First-principles data

the RPA on the rivals' mixture (on r2SCAN's orbitals) gives AlSnF7 (space group No. 74) a ΔE_RPA relative to the competing phase mixture of 18 meV atom⁻¹.
DFT-r2SCAN predicts that NiGa3O3 (space group No. 150) has a net spin moment of 0.0 μ_B/atom.
r2SCAN+rVV10 predicts that Na2NbSe3 (space group No. 193) has a net spin moment of 0.0 μ_B/atom.
DFT-r2SCAN predicts that MgVBe2 (space group No. 25) has an average volume per atom of 13 A^3/atom.
DFT-r2SCAN gives K3Fe2GaO6 (space group No. 4) an E_form of -1.9 eV/atom.
DFT-r2SCAN gives MnRhO4 (space group No. 109) a ρ of 6.28 g cm⁻³ and a crystal binding energy relative to isolated atoms of 4.80 eV/atom.
DFT-r2SCAN predicts that a (0001) slab of Zr3O (space group No. 182) has a surface formation energy of 1.9 J m⁻².
DFT-r2SCAN predicts that TiCrB4 (space group No. 71) has a maximum magnetic moment on an individual atom of 1.98 Bohr magnetons, a saturation magnetization of 0.44 T, a Fermi-level spin polarization magnitude of 12 % and a min(E_non-FM) − E_FM of 32 meV per magnetic atom.
DFT-r2SCAN gives W2Mn21B6 (space group No. 107) an E_form of -0.1 eV/atom.
r2SCAN+D4 gives ZrPtGe (space group No. 62) a rigidity modulus of 91 GPa and a Young's modulus of elasticity of 234 GPa.
DFT-r2SCAN predicts that Fe2SiN3 (space group No. 36) has an average volume per atom of 11 A^3/atom.
DFT-r2SCAN predicts that the (001) surface of Rb3Mg4Ga4NOF24 (space group Cm) has a surface formation energy of 0.4 J m⁻².
r2SCAN+U predicts that Sr3Cu2Tc3O10 (space group No. 2) has an average volume per atom of 12 A^3/atom.
r2SCAN+rVV10 gives SnMoN (space group Pnma) an average volume per atom of 15 A^3/atom.
DFT-r2SCAN predicts that Ba4ScCrRu2O12 (space group No. 123) has a net magnetization per magnetic atom after relaxation of the spin directions of 1.00 Bohr magnetons.
DFT-r2SCAN predicts that Ir2Si3 (space group No. 12) has an average volume per atom of 15 A^3/atom.
DFT-r2SCAN gives MnCo2As (space group I-4) a bulk elastic modulus of 135 GPa.
r2SCAN+rVV10 gives IrSbTe4 (space group No. 29) a ρ of 8.37 g cm⁻³, an energy above the convex hull of competing phases of 60 meV atom⁻¹, a crystal binding energy relative to isolated atoms of 3.59 eV/atom and a DOS at E_F of 0.30 per eV per atom.
Experimentally, Mn2P (hexagonal, P-62m) has an ordered moment of 1.68 μB (for Mn, 4.2 K, Mn II site). DFT-r2SCAN predicts that dimanganese phosphide (space group No. 225) has a maximum magnetic moment on an individual atom of 3.24 Bohr magnetons, a saturation magnetization of 0.00 T, a Fermi-level spin polarization magnitude of 0.00 % and a min(E_non-FM) − E_FM of -109 meV per magnetic atom.
r2SCAN+rVV10 predicts that RuV2O7 (space group No. 205) has an average volume per atom of 15 A^3/atom.
DFT-r2SCAN gives BaSc2Sn3 (space group No. 164) a net spin moment of 0.0 μ_B/atom.
r2SCAN+U+rVV10 gives CoTa2O7 (space group No. 62) a net spin moment of 0.0 μ_B/atom.
r2SCAN+rVV10 predicts that ScC3Bi4 (space group No. 143) has a net spin moment of 0.0 μ_B/atom.
DFT-r2SCAN gives Sc2ZrTaN5 (space group No. 8) an average volume per atom of 12 A^3/atom.